Task: estimate the PBEsol result for the hafnium vanadium carbide Hf3VC4 (Pmmm).
Answer: phonon-limited resistivity at 300 K 61 μΩ cm

Q: What does PBEsol give for Mo3Cu2Al3 (P3m1) (on the lattice of Ta3Cu2Al3)?
A: The phonon-limited resistivity at 300 K is 115 μΩ cm.

Q: What does r2SCAN give for the Ir-Rh compound Ir7Rh2 (P-31m)?
A: The phonon-limited resistivity at 300 K is 7 μΩ cm.

Q: What does r2SCAN give for the V-Mo compound VMo (Pm-3m)?
A: The phonon-limited resistivity at 300 K is 6 μΩ cm.

Q: What does PBEsol give for the Pd-In compound PdIn (P6_3/mmc)?
A: The phonon-limited resistivity at 300 K is 8 μΩ cm.

Task: estimate the PBEsol result for AgZn4 (C2/m).
Answer: phonon-limited resistivity at 300 K 6 μΩ cm

Task: estimate the r2SCAN result for the barium gold germanide BaAuGe (P-6m2) (remark: doubtful: two programs disagree under PBEsol).
Answer: phonon-limited resistivity at 300 K 74 μΩ cm

Q: What does r2SCAN give for the Zn-Ag compound ZnAg (R-3m) (on the lattice of AuAg)?
A: The phonon-limited resistivity at 300 K is 10 μΩ cm.
In experiments on unstrained ZnAg (phase not stated), the resistivity is 6.2 μΩ cm (298 K).

Q: What does PBEsol give for the Mg-Sc-In compound MgSc2In (Cmcm)?
A: The phonon-limited resistivity at 300 K is 26 μΩ cm.

Task: estimate the PBEsol result for the Y-Zn-Al compound Y2Zn3Al (Cm).
Answer: phonon-limited resistivity at 300 K 37 μΩ cm

Task: estimate the PBEsol result for the Cd-Pt-Sn compound CdPtSn (F-43m).
Answer: phonon-limited resistivity at 300 K 7 μΩ cm

Q: What does PBEsol give for the Sc-Cu-Ga compound Sc2CuGa3 (P3m1)?
A: The phonon-limited resistivity at 300 K is 20 μΩ cm.

Task: estimate the r2SCAN result for NiAs-type TiAs.
Answer: phonon-limited resistivity at 300 K 34 μΩ cm

Q: What does PBEsol give for Sr2Ag2SiGe (P4mm)?
A: The phonon-limited resistivity at 300 K is 37 μΩ cm.

Task: estimate the PBEsol result for the Rh-Al compound Rh7Al (Fm-3m).
Answer: phonon-limited resistivity at 300 K 8 μΩ cm

Task: estimate the PBEsol result for the tantalum niobium carbide TaNbC2 (I4_1/amd).
Answer: phonon-limited resistivity at 300 K 18 μΩ cm

Q: What does PBEsol give for the lanthanum gold silicide LaAuSi (Pmmm) (on the lattice of LaZnSi)?
A: The phonon-limited resistivity at 300 K is 41 μΩ cm.

Q: What does r2SCAN give for the V-Ta compound V2Ta3 (R-3m) (on the lattice of V2Mo3)?
A: The phonon-limited resistivity at 300 K is 24 μΩ cm.

Q: What does PBEsol give for Ga2AlN2P (P3m1) (-1% biaxial strain in the (11-20) plane) (remark: doubtful)?
A: The phonon-limited resistivity at 300 K is 45 μΩ cm.

Q: What does PBEsol give for the Sc-Zr-Ru-Zn compound ScZrRuZn (F-43m)?
A: The phonon-limited resistivity at 300 K is 41 μΩ cm.

Q: What does PBEsol give for the La-Cu-Ga compound LaCuGa6 (P4/mmm) (on the lattice of LaAgGa6)?
A: The phonon-limited resistivity at 300 K is 20 μΩ cm.

Task: estimate the PBEsol result for the Mg-Sr-Zn compound MgSr2Zn (Fm-3m) (on the lattice of MgLa2Zn).
Answer: phonon-limited resistivity at 300 K 26 μΩ cm

Task: estimate the PBEsol result for ZrTaAlC (P63mc).
Answer: phonon-limited resistivity at 300 K 17 μΩ cm

Q: What does PBEsol give for the cobalt nickel silicide CoNi2Si6 (P-3m1)?
A: The phonon-limited resistivity at 300 K is 8 μΩ cm.